zinc-blende gallium phosphide in F-43m, #216, (N_P–H_i) defect complex, charge 0, spin 1/2, about C3v symmetry, nucleus: P with 4 Ga at 2.36 Å, 9.97 Å from the atom with the most spin, mean of 3 alike
functional: r²SCAN on HSE06 geometries
remark: the isotropic part lacks core polarization
isotropic ³¹P hyperfine coupling a: 6.59 MHz
axial ³¹P hyperfine coupling b (A∥ = a + 2b): 0.19 MHz